DFT results

crystal & symmetry & system & method & remark & surface energy [J/m²] \\
\hline
(031) Lu$_{3}$Pd surface & Pnma, no. 62 & - & r2SCAN+rVV10 & - & 1.4 \\
(010) Cu$_{2}$GeTeSe$_{2}$ surface & Imm2, no. 44 & - & DFT-r2SCAN & - & 0.3 \\
(011) MnGaO$_{3}$ surface & P$\bar{1}$, no. 2 & - & DFT-r2SCAN & - & 1.2 \\
(111) CoInTe$_{2}$ surface & C2, no. 5 & - & r2SCAN+rVV10 & - & 0.5 \\
(041) NaBe$_{4}$P$_{3}$ surface & Cmcm, no. 63 & - & DFT-r2SCAN & - & 0.5 \\
RbSiF5 & P-3m1 & (10-10) surface & r2SCAN+rVV10 & - & 0.2 \\
(111) La$_{2}$SnO surface & C2/c, no. 15 & - & DFT-r2SCAN & perhaps lowered by a distortion & 0.6 \\
(001) BaSb$_{2}$Te$_{4}$ surface & Cmcm, no. 63 & - & r2SCAN+rVV10 & - & 0.3 \\
(331) c-boron nitride surface & - & - & DFT-r2SCAN & may be polar & 4.0 \\
(01$\bar{1}$2) W$_{6}$TeBr$_{3}$Cl$_{7}$ surface & R32, no. 155 & - & r2SCAN+rVV10 & - & 0.3 \\
OsGe$_{2}$ (osmium digermanide) & C2/m, no. 12 & (110) facet & r2SCAN+rVV10 & - & 1.7 \\
(110) Be$_{2}$PN$_{3}$ surface & Cc, no. 9 & - & DFT-r2SCAN & may be polar & 2.7 \\